Calculated properties

* hexagonal Eu(OH)Cl (P6_3mc): DFT-r2SCAN formation energy -2.3 eV per atom
* orthorhombic Ba3BiO3Cl3 (Pnma): r2SCAN+rVV10 formation energy -2.7 eV per atom
* hexagonal intermetallic EuAgBi (P6_3/mmc): r2SCAN+rVV10 formation energy -0.7 eV per atom
* rhombohedral calcium platinum hydride CaPtH6 (R-3m): DFT-r2SCAN formation energy -0.5 eV per atom
* Ti2PdPt (P4/mmm): DFT-r2SCAN formation energy -0.8 eV per atom
* ReF5 (C2/c): r2SCAN+rVV10 formation energy -2.3 eV per atom
* orthorhombic rubidium calcium cadmium antimonide Rb2CaCdSb2 (Ibam): r2SCAN+rVV10 formation energy -0.8 eV per atom
* tetragonal intermetallic AgAuBi (P4/nmm): DFT-r2SCAN formation energy 0.0 eV per atom
* orthorhombic intermetallic CaMg2Ru (Cmcm): DFT-r2SCAN formation energy 0.0 eV per atom
* rhombohedral Eu2SI (R-3m): r2SCAN+rVV10 formation energy -2.0 eV per atom
* Y3Pd2Ge4 (C2/m): DFT-r2SCAN formation energy -0.9 eV per atom
* orthorhombic intermetallic Sc11Ir4Sn9 (Cmmm): DFT-r2SCAN formation energy -0.8 eV per atom
* monoclinic sodium yttrium indium oxide Na2YInO4 (P2/m): DFT-r2SCAN formation energy -2.4 eV per atom
* LaSc3(BO3)4 (C2/c): DFT-r2SCAN formation energy -3.3 eV per atom
* monoclinic barium mercury phosphide Ba3Hg2P4 (C2/m): r2SCAN+rVV10 formation energy -0.9 eV per atom
* monoclinic La10Sb3Se7 (C2/m): r2SCAN+rVV10 formation energy -2.0 eV per atom